Calculated properties

Q: What does HSE06 give for HfNb₂ (space group Cmcm) (on the lattice of TiNb2)?
A: The theoretical band gap is 0.00 eV.

Q: What does PBEsol give for CsAg2Bi (space group Pmmn)?
A: The theoretical band gap is 0.00 eV.